Computed values

ZrVF₆ [Fm3̄m], temperature: 800 by PET-OMat => difference between the largest and the smallest expansion along the cell's axes, from 300 K to 800 K, in dynamics under a universal potential 0.0 10⁻⁶/K
K2CaI4 [Pbam], temperature: 800 by PET-MAD => difference between the largest and the smallest expansion along the cell's axes, from 300 K to 800 K, in dynamics under a universal potential 28.4 10⁻⁶/K